scalar-relativistic ωB97M-V run on Cl + Pd system (two neutral atoms in free space), lowest state found, E(AB) − E(A) − E(B) (remark: not checked against measurements) finished: two-body interaction energy at 0.25 Å separation = 8338.7 eV, two-body interaction energy at 0.3 Å separation = 5543.8 eV, two-body interaction energy at 0.35 Å separation = 3837.6 eV, two-body interaction energy at 0.4 Å separation = 2672.8 eV, two-body interaction energy at 0.45 Å separation = 1916.3 eV, two-body interaction energy at 0.5 Å separation = 1412.0 eV
scalar-relativistic ωB97M-V run on C + V system (two neutral atoms in free space), lowest state found, E(AB) − E(A) − E(B) (remark: not checked against measurements) finished: two-body interaction energy at 0.35 Å separation = 857.6 eV, two-body interaction energy at 0.4 Å separation = 617.8 eV, two-body interaction energy at 0.45 Å separation = 458.1 eV, two-body interaction energy at 0.5 Å separation = 343.1 eV, two-body interaction energy at 0.6 Å separation = 189.0 eV, two-body interaction energy at 0.7 Å separation = 102.8 eV
scalar-relativistic ωB97M-V run on H + Mn system (two neutral atoms in free space), lowest state found, E(AB) − E(A) − E(B) (remark: not checked against measurements) finished: two-body interaction energy at 0.25 Å separation = 392.6 eV, two-body interaction energy at 0.3 Å separation = 261.4 eV, two-body interaction energy at 0.35 Å separation = 178.2 eV, two-body interaction energy at 0.4 Å separation = 124.1 eV, two-body interaction energy at 0.45 Å separation = 88.35 eV, two-body interaction energy at 0.5 Å separation = 64.12 eV
scalar-relativistic r2SCAN run on K + Pb system (two neutral atoms in free space), lowest state found, E(AB) − E(A) − E(B) (remark: not checked against measurements; lacks spin-orbit coupling, which matters here) finished: two-body interaction energy at 1 Å separation = 189.6 eV, two-body interaction energy at 1.1 Å separation = 128.4 eV, two-body interaction energy at 1.2 Å separation = 88.26 eV, two-body interaction energy at 1.3 Å separation = 61.21 eV, two-body interaction energy at 1.4 Å separation = 42.69 eV, two-body interaction energy at 1.5 Å separation = 29.89 eV
scalar-relativistic LDA run on V + Ta system (two neutral atoms in free space), lowest state found, E(AB) − E(A) − E(B) (remark: not checked against measurements) finished: two-body interaction energy at 0.7 Å separation = 631.1 eV, two-body interaction energy at 0.8 Å separation = 354.6 eV, two-body interaction energy at 0.9 Å separation = 202.0 eV
scalar-relativistic PBE0 run on N + Pd system (two neutral atoms in free space), lowest state found, E(AB) − E(A) − E(B) (remark: not checked against measurements) finished: two-body interaction energy at 1.6 Å separation = -1.559 eV
scalar-relativistic PBE0 run on In + Au system (two neutral atoms in free space), lowest state found, E(AB) − E(A) − E(B) (remark: not checked against measurements) finished: two-body interaction energy at 1.5 Å separation = 36.07 eV, two-body interaction energy at 1.6 Å separation = 22.28 eV, two-body interaction energy at 1.8 Å separation = 7.285 eV, two-body interaction energy at 2 Å separation = 0.876 eV, two-body interaction energy at 2.2 Å separation = -1.750 eV, two-body interaction energy at 2.4 Å separation = -2.700 eV
scalar-relativistic r2SCAN run on Cd + Te system (two neutral atoms in free space), lowest state found, E(AB) − E(A) − E(B) (remark: not checked against measurements) finished: two-body interaction energy at 2.4 Å separation = -0.664 eV, two-body interaction energy at 2.6 Å separation = -0.740 eV
scalar-relativistic LDA run on Ni + Ba system (two neutral atoms in free space), lowest state found, E(AB) − E(A) − E(B) (remark: not checked against measurements) finished: two-body interaction energy at 1.3 Å separation = 30.54 eV, two-body interaction energy at 1.4 Å separation = 17.25 eV, two-body interaction energy at 1.5 Å separation = 8.807 eV, two-body interaction energy at 1.6 Å separation = 3.480 eV, two-body interaction energy at 1.8 Å separation = -1.805 eV, two-body interaction energy at 2 Å separation = -3.580 eV
scalar-relativistic Hartree-Fock run on He + O system (two neutral atoms in free space), lowest state found, E(AB) − E(A) − E(B) (remark: not checked against measurements) finished: two-body interaction energy at 2 Å separation = 0.177 eV, two-body interaction energy at 2.2 Å separation = 0.077 eV, two-body interaction energy at 2.4 Å separation = 0.033 eV
scalar-relativistic Hartree-Fock run on Mn + Sb system (two neutral atoms in free space), lowest state found, E(AB) − E(A) − E(B) (remark: not checked against measurements) finished: two-body interaction energy at 2.2 Å separation = 1.807 eV, two-body interaction energy at 2.4 Å separation = 0.499 eV
scalar-relativistic ωB97M-V run on Br + Hf system (two neutral atoms in free space), lowest state found, E(AB) − E(A) − E(B) (remark: not checked against measurements; lacks spin-orbit coupling, which matters here) finished: two-body interaction energy at 1.8 Å separation = 3.053 eV, two-body interaction energy at 2 Å separation = -1.792 eV, two-body interaction energy at 2.2 Å separation = -3.762 eV
scalar-relativistic ωB97M-V run on an isolated pair of neutral Sb and Pb atoms, lowest electronic state found, relative to the separate atoms (remark: not checked against measurements; lacks spin-orbit coupling, which matters here) finished: two-body interaction energy at 2 Å separation = 3.104 eV, two-body interaction energy at 2.2 Å separation = -0.190 eV, two-body interaction energy at 2.4 Å separation = -1.494 eV
scalar-relativistic ωB97M-V run on P + Sb system (two neutral atoms in free space), lowest state found, E(AB) − E(A) − E(B) (remark: not checked against measurements) finished: two-body interaction energy at 2.2 Å separation = -3.442 eV
scalar-relativistic ωB97M-V run on O + Zn system (two neutral atoms in free space), lowest state found, E(AB) − E(A) − E(B) (remark: not checked against measurements) finished: two-body interaction energy at 0.4 Å separation = 927.0 eV, two-body interaction energy at 0.45 Å separation = 646.4 eV, two-body interaction energy at 0.5 Å separation = 460.5 eV, two-body interaction energy at 0.6 Å separation = 248.6 eV, two-body interaction energy at 0.7 Å separation = 143.2 eV, two-body interaction energy at 0.8 Å separation = 85.29 eV
scalar-relativistic ωB97M-V run on an isolated pair of neutral Rb and W atoms, lowest electronic state found, relative to the separate atoms (remark: not checked against measurements; lacks spin-orbit coupling, which matters here) finished: two-body interaction energy at 1.1 Å separation = 147.0 eV, two-body interaction energy at 1.2 Å separation = 96.48 eV, two-body interaction energy at 1.3 Å separation = 64.12 eV, two-body interaction energy at 1.4 Å separation = 42.92 eV, two-body interaction energy at 1.5 Å separation = 28.87 eV, two-body interaction energy at 1.6 Å separation = 19.32 eV
scalar-relativistic CCSD(T) run on Se + La system (two neutral atoms in free space), lowest state found, E(AB) − E(A) − E(B) (remark: not checked against measurements) finished: two-body interaction energy at 1 Å separation = 230.4 eV, two-body interaction energy at 1.1 Å separation = 156.0 eV, two-body interaction energy at 1.2 Å separation = 106.2 eV, two-body interaction energy at 1.3 Å separation = 72.03 eV, two-body interaction energy at 1.4 Å separation = 48.54 eV, two-body interaction energy at 1.6 Å separation = 20.01 eV
scalar-relativistic CCSD(T) run on Mo + Lu system (two neutral atoms in free space), lowest state found, E(AB) − E(A) − E(B) (remark: not checked against measurements) finished: two-body interaction energy at 0.9 Å separation = 347.0 eV, two-body interaction energy at 1 Å separation = 208.0 eV, two-body interaction energy at 1.1 Å separation = 126.6 eV, two-body interaction energy at 1.2 Å separation = 77.96 eV, two-body interaction energy at 1.3 Å separation = 48.20 eV, two-body interaction energy at 1.4 Å separation = 29.22 eV
scalar-relativistic MP2 run on Y + Cd system (two neutral atoms in free space), lowest state found, E(AB) − E(A) − E(B) (remark: not checked against measurements; less sure, as one determinant describes the pair poorly) finished: two-body interaction energy at 2.4 Å separation = 1.412 eV
scalar-relativistic CCSD(T) run on Li + Hf system (two neutral atoms in free space), lowest state found, E(AB) − E(A) − E(B) (remark: not checked against measurements; lacks spin-orbit coupling, which matters here; less sure, as one determinant describes the pair poorly) finished: two-body interaction energy at 2.4 Å separation = -0.341 eV
scalar-relativistic CCSD(T) run on Ca + Sn system (two neutral atoms in free space), lowest state found, E(AB) − E(A) − E(B) (remark: not checked against measurements) finished: two-body interaction energy at 0.3 Å separation = 6800.4 eV, two-body interaction energy at 0.35 Å separation = 4585.7 eV, two-body interaction energy at 0.4 Å separation = 3221.6 eV, two-body interaction energy at 0.45 Å separation = 2339.9 eV, two-body interaction energy at 0.5 Å separation = 1750.5 eV, two-body interaction energy at 0.6 Å separation = 1018.1 eV
scalar-relativistic r2SCAN run on Al + K system (two neutral atoms in free space), lowest state found, E(AB) − E(A) − E(B) (remark: not checked against measurements) finished: two-body interaction energy at 0.125 Å separation = 12266.0 eV, two-body interaction energy at 0.15 Å separation = 8946.2 eV, two-body interaction energy at 0.2 Å separation = 5161.1 eV, two-body interaction energy at 0.25 Å separation = 3242.6 eV, two-body interaction energy at 0.3 Å separation = 2197.3 eV, two-body interaction energy at 0.35 Å separation = 1587.8 eV
scalar-relativistic CCSD(T) run on an isolated pair of neutral Ne and Ir atoms, lowest electronic state found, relative to the separate atoms (remark: not checked against measurements; lacks spin-orbit coupling, which matters here; less sure, as one determinant describes the pair poorly) finished: two-body interaction energy at 0.9 Å separation = 133.3 eV, two-body interaction energy at 1 Å separation = 84.26 eV, two-body interaction energy at 2.2 Å separation = 0.747 eV
scalar-relativistic ωB97M-V run on Ge + Rb system (two neutral atoms in free space), lowest state found, E(AB) − E(A) − E(B) (remark: not checked against measurements) finished: two-body interaction energy at 0.7 Å separation = 595.8 eV, two-body interaction energy at 0.8 Å separation = 352.6 eV, two-body interaction energy at 0.9 Å separation = 221.9 eV, two-body interaction energy at 1 Å separation = 145.7 eV, two-body interaction energy at 1.1 Å separation = 98.00 eV, two-body interaction energy at 1.2 Å separation = 66.58 eV
scalar-relativistic ωB97M-V run on an isolated pair of neutral Sn and I atoms, lowest electronic state found, relative to the separate atoms (remark: not checked against measurements) finished: two-body interaction energy at 0.8 Å separation = 763.0 eV, two-body interaction energy at 0.9 Å separation = 486.5 eV, two-body interaction energy at 1 Å separation = 309.6 eV, two-body interaction energy at 1.1 Å separation = 199.5 eV, two-body interaction energy at 1.2 Å separation = 131.1 eV, two-body interaction energy at 1.3 Å separation = 87.68 eV
scalar-relativistic CCSD(T) run on Ge + Mo system (two neutral atoms in free space), lowest state found, E(AB) − E(A) − E(B) (remark: not checked against measurements) finished: two-body interaction energy at 1 Å separation = 150.8 eV, two-body interaction energy at 1.1 Å separation = 97.58 eV, two-body interaction energy at 1.2 Å separation = 63.48 eV, two-body interaction energy at 1.3 Å separation = 41.03 eV, two-body interaction energy at 1.4 Å separation = 25.73 eV, two-body interaction energy at 1.5 Å separation = 15.69 eV
scalar-relativistic r2SCAN run on Be + Zr system (two neutral atoms in free space), lowest state found, E(AB) − E(A) − E(B) (remark: not checked against measurements; r2SCAN's free Zr atom has a configuration that isn't the lowest in CCSD(T)) finished: two-body interaction energy at 0.7 Å separation = 137.7 eV, two-body interaction energy at 0.8 Å separation = 87.04 eV, two-body interaction energy at 0.9 Å separation = 54.86 eV, two-body interaction energy at 1 Å separation = 34.39 eV, two-body interaction energy at 1.1 Å separation = 21.60 eV, two-body interaction energy at 1.2 Å separation = 13.76 eV
scalar-relativistic MP2 run on an isolated pair of neutral F and Si atoms, lowest electronic state found, relative to the separate atoms (remark: not checked against measurements) finished: two-body interaction energy at 0.35 Å separation = 860.1 eV, two-body interaction energy at 0.4 Å separation = 608.3 eV, two-body interaction energy at 0.45 Å separation = 444.4 eV, two-body interaction energy at 0.5 Å separation = 335.1 eV, two-body interaction energy at 0.6 Å separation = 207.5 eV, two-body interaction energy at 0.7 Å separation = 131.7 eV
scalar-relativistic CCSD(T) run on Ar + Re system (two neutral atoms in free space), lowest state found, E(AB) − E(A) − E(B) (remark: not checked against measurements) finished: two-body interaction energy at 0.5 Å separation = 1824.7 eV, two-body interaction energy at 0.6 Å separation = 1010.2 eV, two-body interaction energy at 0.7 Å separation = 598.0 eV, two-body interaction energy at 0.8 Å separation = 363.6 eV, two-body interaction energy at 0.9 Å separation = 225.0 eV
scalar-relativistic MP2 run on Cr + Tl system (two neutral atoms in free space), lowest state found, E(AB) − E(A) − E(B) (remark: not checked against measurements; lacks spin-orbit coupling, which matters here) finished: two-body interaction energy at 1 Å separation = 180.9 eV, two-body interaction energy at 1.1 Å separation = 119.5 eV, two-body interaction energy at 1.2 Å separation = 80.76 eV, two-body interaction energy at 1.3 Å separation = 54.46 eV, two-body interaction energy at 1.4 Å separation = 36.70 eV, two-body interaction energy at 1.6 Å separation = 16.68 eV
scalar-relativistic r2SCAN run on an isolated pair of neutral Cl and Tc atoms, lowest electronic state found, relative to the separate atoms (remark: not checked against measurements; r2SCAN's free Tc atom has a configuration that isn't the lowest in CCSD(T)) finished: two-body interaction energy at 0.9 Å separation = 177.9 eV, two-body interaction energy at 1 Å separation = 109.4 eV, two-body interaction energy at 1.1 Å separation = 69.03 eV, two-body interaction energy at 1.2 Å separation = 43.57 eV, two-body interaction energy at 1.3 Å separation = 27.22 eV, two-body interaction energy at 1.4 Å separation = 16.43 eV
scalar-relativistic Hartree-Fock run on Br + Os system (two neutral atoms in free space), lowest state found, E(AB) − E(A) − E(B) (remark: not checked against measurements) finished: two-body interaction energy at 0.8 Å separation = 555.4 eV, two-body interaction energy at 0.9 Å separation = 345.1 eV, two-body interaction energy at 1 Å separation = 218.1 eV